We ran r2SCAN+rVV10 on AgBiGeTe₃ [#44] and found that its ρ is 7.55 g/cm3, its energy above the convex hull of competing phases is 64 meV atom⁻¹, its E_coh per atom is 2.96 eV/atom and its density of states at the Fermi level is 0.04 per eV per atom.
We ran GGA-PBEsol on CoAl5 [I4/mcm] and found that its cell volume per atom is 15 A^3/atom.
We ran r²SCAN on YMn₂GeC [#63] (face: (0 1 0)) and found that its surface energy γ of the (010) face with its energetically favored termination is 1.73 J/m².
When Hf₁₅TcO₃₂ (hafnium technetium oxide) [#1] is calculated with r²SCAN, the shear modulus is 102 GPa and the Young modulus is 264 GPa.